{"compound": "amorphous In-Zn mixed oxide with a molar In-to-Zn ratio of 1:3", "system": "O atom (neighbours Zn at 1.95 Å (which has 5 O), Zn at 1.96 Å (4 O), Zn at 1.97 Å (5 O), Zn at 1.97 Å (4 O)), defect-free, melt-quenched sample 2, broadened by 1 eV, energy scale aligned to the experimental peak of ZnO", "method": "LAK with a full core hole on r²SCAN geometries", "remark": "not checked against measurements; a learned potential made the glass", "maximum cross-section σ_max of the 1st of 3 O K-edge absorption peaks [Mb]": 0.94, "X-ray absorption cross-section σ at the 2nd of 3 O K-edge peaks [Mb]": 0.95, "absolute height of the 3rd of 3 oxygen K-edge absorption peaks [Mb]": 0.44}